First-principles data

O1 Zn1, Tc at the Zn position, charge +2, spin 1/2, about Cs symmetry, nucleus: Zn with 4 O at 1.97 to 2.02 Å, 3.42 Å from the atom with the most spin by DFT-HSE06 (remark: the ground state is unsure; the isotropic part lacks core polarization) → isotropic hyperfine coupling constant of ⁶⁷Zn 7.17 MHz, b(⁶⁷Zn) (hyperfine convention A∥ = a + 2b) 0.48 MHz